MgBeSi$_2$P$_4$ in I$\bar{4}$, No. 82 by PBE0 -> computed widest gap in the density of states around E$_F$ 2.651 eV, computed ε(lowest unoccupied) − ε(highest occupied) 2.651 eV
RbMgSbBr$_6$ in P312, No. 149, Cl at the Br position (Cl$_\text{Br}$), x_Cl = 16.7% by HSE06 -> computed widest gap in the density of states around E$_F$ 3.857 eV, computed ε(lowest unoccupied) − ε(highest occupied) 3.857 eV
HgIn$_2$Se$_2$Te$_2$ in C2, No. 5 by HSE06 -> computed widest gap in the density of states around E$_F$ 1.267 eV, computed ε(lowest unoccupied) − ε(highest occupied) 1.267 eV
MgZn$_2$S$_3$ in P31m, No. 157, P at the S position (P$_\text{S}$) (next to 4 Zn), 1 in every 18 substituted by PBEsol (remark: doubtful: the moment doesn't fit the electron count, so bands are partly filled on this k-mesh) -> computed widest gap in the density of states around E$_F$ 2.117 eV, computed ε(lowest unoccupied) − ε(highest occupied) 0.000 eV